First-principles data

Cd₂AlIn₃O₈ [#166] by sX-LDA (remark: doubtful: it includes the strain energy of another functional's geometry) → energy of mixing from CdIn2O4 and CdAl2O4 in the Fd-3m structure 35.97 meV/atom
CdAlInO4 [Imma] by PBEsol+D3 (remark: doubtful: it includes the strain energy of another functional's geometry) → energy of mixing from CdIn2O4 and CdAl2O4 in the Fd-3m structure 29.15 meV/atom